crystal; space group; case; theory; remark; electron effective mass [m₀]; observed
Hf₃PtS₇Se; P3m1; -; r²SCAN+D3(BJ); -; 0.60; -
Cu2TiCl6; R3; -; r²SCAN+D3(BJ); doubtful; 3.76; -
CaSnO₃; R3̄; -; PBEsol+D3(BJ); -; 0.36; -
Zn₂Si₂As₃Sb; C2; -; LDA; -; 0.09; -
Na₂ScPSe₂S₂; P2/m; -; LDA; -; 0.25; -
SrGeS₂; P4/mmm; -; LDA; -; 0.14; -
SrSn₃Ti₄O₁₂; Amm2; ε_[010] = -0.5%, uniaxial; PBEsol; doubtful; 1.14; -
C20H10N4O2; P-1; at 2 GPa; rVV10; -; 1.48; -
SrPbMo₂O₈; I4̄; in the unit cell of CaPbMo₂O₈; PBEsol; -; 1.68; -
Cd2Sn2SiO8; C2/m; -; PBEsol; -; 0.22; -
PbAg2C2O6; P-3; -; LDA; -; 1.32; -
ScGaAl₂O₆; P3̄m1; -; LDA; -; 0.46; -
Sr₂Ta₂O₇; Cmcm; -; PBEsol; -; 0.68; -
FeGa₃; P4₂/mnm; -; PBEsol; -; 0.89; -
CdB₂O₄; Cccm; -; PBEsol; -; 0.49; -
SiO₂; Ama2; P = 12 GPa; mBJ; -; 0.58; SiO2 (amorphous): electron mass = 0.5 m_e (film, tunnelling effective mass, thermally grown thin oxide, Fowler-Nordheim tunnelling)